First-principles data

Formula & System & Functional & Remark & Result \\
\hline
In-Ga-Zn oxide (amorphous, 3:2:1 metal atomic ratio) & Ga atom (bonded to 5 O; 3.99 Å from the defect) at interstitial H (charge -1; as a hydroxyl; nearest metals Ga at 2.6 Å, In at 2.7 Å, In at 2.8 Å, In at 3.0 Å and In at 3.4 Å) & HSE06 on r2SCAN geometries & such values missed their lab check; a learned potential made the glass; it may ionize in a larger cell; metals trap two of the electrons, and in HSE06 such forms are almost never as stable as charge +1 & ⁷¹Ga QCC (C_Q) -11.4 MHz \\
amorphous In-Ga-O with In:Ga = 3:1 & Ga atom (bonded to 4 O; 3.68 Å from the defect) at an O vacancy holding two H (charge 0; as two H on metals; the missing O was bonded to 3 In and 1 Ga; nearest metals In at 2.1 Å, Ga at 2.2 Å, In at 2.3 Å, In at 2.4 Å and In at 3.3 Å) & HSE06 on r2SCAN geometries & such values missed their lab check; a learned potential made the glass & ⁷¹Ga QCC (C_Q) -15.9 MHz \\
amorphous In-Ga-O with In:Ga = 1:1 & Ga atom (bonded to 4 O; 3.30 Å from the defect) at interstitial H (charge -1; as H on metal; nearest metals Ga at 1.5 Å, In at 2.3 Å, Ga at 3.2 Å, In at 3.3 Å and Ga at 3.3 Å) & LAK on r2SCAN geometries & such values missed their lab check; a learned potential made the glass; usually not the lowest form at this charge & ⁷¹Ga QCC (C_Q) 11.8 MHz \\
amorphous Ga-Zn-O with Ga:Zn = 1:1 & Ga atom (bonded to 5 O; 2.62 Å from the defect) at interstitial H (charge +1; as a hydroxyl; nearest metals Zn at 2.3 Å, Ga at 2.3 Å, Zn at 2.4 Å, Ga at 2.6 Å and Ga at 2.6 Å) & HSE06 on r2SCAN geometries & such values missed their lab check; a learned potential made the glass & ⁷¹Ga QCC (C_Q) 21.3 MHz \\
amorphous Ga-Zn-O with Ga:Zn = 2:1 & Ga atom (bonded to 5 O at 1.84 to 2.07 Å), pristine, quenched model 8 & r2SCAN with semicore states & such values missed their lab check; a learned potential made the glass & ⁷¹Ga QCC (C_Q) -8.7 MHz \\
amorphous Ga-Zn-O with Ga:Zn = 1:5 & Ga atom (bonded to 4 O; 3.76 Å from the defect) at an O vacancy (charge +2; the missing O was bonded to 1 Ga and 3 Zn; nearest metals Zn at 2.2 Å, Zn at 2.4 Å, Zn at 2.8 Å, Ga at 2.9 Å and Ga at 3.1 Å) & r2SCAN & such values missed their lab check; a learned potential made the glass; includes a lasting rearrangement of the glass & ⁷¹Ga QCC (C_Q) 18.6 MHz; asymmetry parameter of the nuclear quadrupole interaction 0.88 \\
amorphous Ga-Zn-O with Ga:Zn = 5:1 & Ga atom (with a share of the trapped electrons; neighbours O at 1.88, 1.91 and 1.96 Å; nearest metal Zn at 2.36 Å; 3.47 Å from the defect) at interstitial H (charge -1; as a hydroxyl; nearest metals Zn at 2.2 Å, Ga at 2.6 Å, Ga at 2.7 Å, Ga at 2.8 Å and Ga at 2.9 Å) & LAK on r2SCAN geometries & such values missed their lab check; a learned potential made the glass; metals trap two of the electrons; includes a lasting rearrangement of the glass & ⁷¹Ga QCC (C_Q) -30.9 MHz; asymmetry parameter of the nuclear quadrupole interaction 0.26 \\
amorphous InGaZnO4 of low density (5.53 g/cm³) & Ga atom (bonded to 4 O; 3.93 Å from the defect) at an O vacancy with one H 2.7 Å away (charge -1; as H on metal; the missing O was bonded to 2 In and 1 Zn; the metals nearest to the vacant site are Zn at 1.7 Å, In at 1.7 Å, In at 2.3 Å, Zn at 3.2 Å and In at 3.3 Å) & HSE06 on r2SCAN geometries & such values missed their lab check; a learned potential made the glass; metals trap two of the electrons, and in HSE06 such forms are almost never as stable as charge +1 & ⁷¹Ga QCC (C_Q) 15.7 MHz \\